Computed values

1. Ge2Al2O5 in P-3m1, trigonal: DFT (LDA) volume per atom 10.7 Å³ per atom
2. Mn2CoCuSb2 in P-4m2, tetragonal, (100) biaxial strain, ε = +3%: DFT-PBEsol volume per atom 17.3 Å³ per atom
3. Mg2Gd3Tl2 in P63/mmc, hexagonal: PBE+U volume per atom 28.8 Å³ per atom
4. HgZn2Se3 in Immm, orthorhombic: DFT-PBEsol volume per atom 20.0 Å³ per atom